First-principles data

- Rb4N2Cl3 in C2/c: r2SCAN+rVV10 E_f -1.55 eV atom⁻¹
- LiTl₂USe₄ in P2/m, #10: r2SCAN+rVV10 spacing between the uppermost valence band and the next one of like spin 0.33 eV
- FeV2Se4 in Cm: r2SCAN shifted to the HSE06 gap refractive index at 54° from [001] at a wavelength of 589 nm 3.15, nb(589 nm) 3.35, real part of the refractive index at 589 nm with the electric field 28° off the a axis 3.36
- Hf₃GeAs₂ in Immm, #71: r2SCAN meta-GGA partial DOS of Hf 5d states at EF per eV and Hf atom 0.62, partial DOS of Ge 4s states at EF per eV and Ge atom 0.009, partial DOS of Ge 4p states at EF per eV and Ge atom 0.13, partial DOS of As 4s states at EF per eV and As atom 0.010, partial DOS of As 4p states at EF per eV and As atom 0.11
- Zr₄MnZn₃ in P4/mmm, #123: r2SCAN meta-GGA electric field gradient Vzz at Mn -1.32 ×10²¹ V/m², Mn quadrupolar asymmetry parameter ηQ 0.00, modulus of the manganese nuclear quadrupole coupling e²Qq/h 10.6 MHz, highest NQR transition frequency for Mn 3.17 MHz
- NiPd14Zn in Amm2: r2SCAN with spin–orbit coupling Ni orbital moment for magnetization along the c axis 0.068 μB, orbital magnetic moment of nickel with spins along the b axis 0.073 μB
- V₄AlC₂As in P-6m2, #187: r2SCAN meta-GGA reflectance at 450 nm 46 %, reflectance at 550 nm 51 %, reflectance at 633 nm 52 %, reflectance at 650 nm 52 %
- BaSeO₃ (barium selenite) in P2₁/m, #11: r2SCAN with spin–orbit coupling valence-band spin splitting 0.00 meV, valence-band spin-splitting constant 0.00 eV Å, conduction-band spin splitting 0.00 meV, SOC-induced spin-splitting parameter α (conduction band) 0.00 eV Å
- RbPuI₄ in C2/m, #12: r2SCAN+rVV10 conduction-band effective mass 7.30 m_0
- CsRb₃Hg₂Pb₂ in Pm, #6: r2SCAN meta-GGA per-atom electron population of the occupied Pb(6s) states 1.8, centre of gravity of the occupied Pb 6s states with respect to the top of the valence band -8.00 eV, per-atom electron population of the occupied Pb(6p) states 3.7, centre of gravity of the occupied Pb 6p states with respect to the top of the valence band -1.03 eV
- MnTa₃S₆ in P6₃22, #182: r2SCAN meta-GGA E_f -1.28 eV atom⁻¹
- C10H16N10OS2 in P-1: r2SCAN+rVV10 cell volume per atom 10.0 A^3/atom
- ScRu₂RhC in P4/mmm, #123: r2SCAN meta-GGA L* 77, color coordinate a* -2, b* value -1, colour coordinate C* (CIELAB) 2
- ZnGeAs₂ (zinc germanium arsenide) in P-4m2, #115: r2SCAN meta-GGA second-order elastic constant C11 134 GPa, second-order elastic constant C12 24.1 GPa, second-order elastic constant C13 50.2 GPa, second-order elastic constant C33 112 GPa, second-order elastic constant C44 55.2 GPa, second-order elastic constant C66 29.7 GPa
- LaYPtCu in Amm2, #38: r2SCAN meta-GGA ⟨V_Bader⟩(La) 23.2 Å³, ⟨V_Bader⟩(Y) 17.0 Å³, ⟨V_Bader⟩(Pt) 30.8 Å³, ⟨V_Bader⟩(Cu) 23.0 Å³
- BaAgNbSe4 in P21/m: r2SCAN+rVV10 electron effective mass at 5° from the normal to the ab plane 2.3 m_0, b-axis electron effective mass 2.7 m_0, electron m* at 5° relative to the a axis 3.5 m_0
- Bi₂GeSe₄ in R3m, #160: r2SCAN+rVV10 shifted to the HSE06 gap computed offset of the absorption onset above the band gap 0.01 eV, threshold energy for direct absorption of 10 per micrometer 1.11 eV, α_dir(589 nm) 35 per μm, ideal solar cell efficiency η (thickness L = 0.5 μm, direct absorption) 12.5 %
- NaCuPaSe3 in Cmcm: r2SCAN meta-GGA absolute local spin moment on Pa including SOC 0.89 μB
- BaCuO₂ (barium cuprate) in Cmcm, #63: r2SCAN shifted to the HSE06 gap threshold energy for direct absorption of 1 per micrometer 3.39 eV, computed offset of the absorption onset above the band gap 0.30 eV, threshold energy for direct absorption of 10 per micrometer 3.43 eV, α_dir(589 nm) 0.00 per μm, ideal solar cell efficiency η (thickness L = 0.5 μm, direct absorption) 1.7 %
- CdSnF₆ in R-3, #148: r2SCAN shifted to the HSE06 gap refractive index in the long-wavelength limit 1.47, high-frequency dielectric constant 2.15, optical constant n at 589 nm 1.48, long-wavelength Δn 0.005, birefringence Δn at 589 nm 0.005, reciprocal dispersive power 74
- Ta₂CrRh in P4/mmm, #123: r2SCAN meta-GGA (remark: metallic, and in good metals electrons carry most of the heat) Pugh ratio (K/G) 3.29, longitudinal wave velocity 4.95 km/s, shear wave velocity 2.30 km/s, mean acoustic wave velocity 2.59 km/s, T_Debye 312 K, theoretical minimum κL 0.87 W/m·K
- Y₃Rh₂Ir in P4/mmm, #123: r2SCAN meta-GGA average partial charge on yttrium by Bader partitioning 1.64 e, average partial charge on rhodium by Bader partitioning -1.56 e, average partial charge on iridium by Bader partitioning -1.80 e
- CsPrCr₂O₈ in P-3m1, #164: r2SCAN shifted to the HSE06 gap (remark: 4f levels left out) threshold energy for direct absorption of 1 per micrometer 4.18 eV, computed offset of the absorption onset above the band gap 0.08 eV, threshold energy for direct absorption of 10 per micrometer 4.26 eV, α_dir(589 nm) 0.00 per μm, ideal solar cell efficiency η (thickness L = 0.5 μm, direct absorption) 0.0 %
- Cd3AsIBr2 in Pm: r2SCAN+rVV10 modulus of the iodine nuclear quadrupole coupling e²Qq/h 697 MHz, highest NQR transition frequency for I 208 MHz
- La₆MnBi₂ in P-62m, #189: r2SCAN with spin–orbit coupling anisotropy constant K 0.13 MJ/m³, E_MAE 0.24 meV per magnetic atom, spin magnetization 0.05 T
- V8Al4C3N in P-3m1: r2SCAN meta-GGA (remark: metallic, and in good metals electrons carry most of the heat) Pugh ratio (K/G) 1.36, longitudinal wave velocity 8.62 km/s, shear wave velocity 5.25 km/s, mean acoustic wave velocity 5.80 km/s, T_Debye 760 K, theoretical minimum κL 2.1 W/m·K
- L12 CoPt₃: r2SCAN meta-GGA ε1 at 633 nm -10, ε2 at 633 nm 32
- Na4ScPa3Se8 in R-3m: r2SCAN+rVV10 electric field gradient Vzz at Sc -0.44 ×10²¹ V/m², Sc quadrupolar asymmetry parameter ηQ 0.00, modulus of the scandium nuclear quadrupole coupling e²Qq/h 2.32 MHz, highest NQR transition frequency for Sc 0.497 MHz
- Ba₃LaNb₃O₁₂ in R3m, #160: r2SCAN meta-GGA ΔE(VB1–VB2) 0.00 eV
- Sc2CoSi2 in C2/m: r2SCAN meta-GGA (remark: metallic, and in good metals electrons carry most of the heat) Pugh ratio (K/G) 1.44, longitudinal wave velocity 7.42 km/s, shear wave velocity 4.46 km/s, mean acoustic wave velocity 4.93 km/s, T_Debye 582 K, theoretical minimum κL 1.4 W/m·K
- Ca₃Mg₃In₂ in P-62m, #189: r2SCAN meta-GGA average partial charge on calcium by Bader partitioning 1.31 e, average partial charge on magnesium by Bader partitioning 0.37 e, average partial charge on indium by Bader partitioning -2.51 e
- Tl₂BaI₄ in Cmmm, #65: r2SCAN with spin–orbit coupling valence-band spin splitting 0.00 meV, valence-band spin-splitting constant 0.00 eV Å, conduction-band spin splitting 0.00 meV, SOC-induced spin-splitting parameter α (conduction band) 0.00 eV Å